First-principles data

Calculations on wurtzite BeSe ((0001) biaxial strain, ε = +1.5%) with PBEsol yield a strain normal to the (0001) plane of -0.519 %.
With PBEsol, we obtain for Zn3S2Se in P3m1, No. 156 ((0001) biaxial strain, ε = +1%) a strain normal to the (0001) plane of -0.631 %.
With PBE, we obtain for InGaSb2 in P3m1 (-3% biaxial strain in the (0001) plane) a strain normal to the (0001) plane of 1.413 %.
Calculations on Al2GaInO6 in R3, No. 146 ((0001) biaxial strain, ε = +1%) with PBE yield a strain normal to the (0001) plane of -0.646 %.
With PBE, we obtain for NiAs-type BaO in P63/mmc, No. 194 ((0001) biaxial strain, ε = -1%) a strain normal to the (0001) plane of 0.380 %.
With r²SCAN+D3(BJ), we obtain for ZrHfSe2Te2 in P-3m1, No. 164 ((0001) biaxial strain, ε = +1.5%) a strain normal to the (0001) plane of -0.769 %.
Calculations on Hg2AsF in P-6m2, No. 187 ((0001) biaxial strain, ε = +1.5%) with PBE yield a strain normal to the (0001) plane of -0.620 %.
With PBE, we obtain for Nb2Ti3C2N3 in R3m, No. 160 ((0001) biaxial strain, ε = +1.5%) a strain normal to the (0001) plane of -1.124 %.
With PBEsol, we obtain for Zr4CN3 in R-3m, No. 166 ((0001) biaxial strain, ε = -2.4%) a strain normal to the (0001) plane of 1.805 %.
With PBE+D3(BJ), we obtain for Sb2SSeTe in R3m, No. 160 ((0001) biaxial strain, ε = +0.75%) a strain normal to the (0001) plane of -0.809 %.
With r²SCAN+D3(BJ), we obtain for ordered Hf0.8Zr0.2Se2 in P-3m1, No. 164 ((0001) biaxial strain, ε = -1.6%) a strain normal to the (0001) plane of 0.690 %.
Calculations on ordered FeGe0.5Si0.5 in P-6m2, No. 187 ((0001) biaxial strain, ε = +3%) with PBEsol yield a strain normal to the (0001) plane of -1.911 %.
Calculations on YSc2In3N6 in P3m1 (+1% biaxial strain in the (0001) plane) with PBEsol yield a strain normal to the (0001) plane of -0.573 %.
With r2SCAN, we obtain for CrCuS2 in R3m, No. 160 ((0001) biaxial strain, ε = +1%) a strain normal to the (0001) plane of -0.627 %.
With LDA, we obtain for Al2PAs in P3m1 (-1% biaxial strain in the (0001) plane) a strain normal to the (0001) plane of 0.557 %.
Calculations on MoVN2 in P63/mmc, No. 194 ((0001) biaxial strain, ε = +1.6%) with PBE yield a strain normal to the (0001) plane of -0.671 %.